| Crystal | Theory | Remark | Activation barrier from the adsorbed reactant [eV] |
|---|---|---|---|
| the reaction CCH2CHCCCHCHC* → CH2CHCCCHCHC* + C* on Ir(100) | optB88-vdW//rev-vdW-DF2 | the same calculation in rev-vdW-DF2 missed its lab check | 1.68 |